Computed values

In2Al2N3As [Pmm2]
functional: DFT (PBEsol)
E_f: -0.40 eV/atom

rhombohedral NaAlS2 (sodium aluminum sulfide) [R3m]
functional: HSE06 hybrid DFT
calculated band gap: 3.43 eV

tetragonal Y2O2Te [I4/mmm], +1.6% biaxial strain parallel to (110), zero out-of-plane strain
functional: DFT (PBEsol)
strain energy: 5.498 meV/atom
average of the two in-plane principal stresses (tension taken as positive): 3.015 GPa

KSr2O6I [R-3]
functional: DFT-LDA
cell volume per atom: 15.0 Å3/atom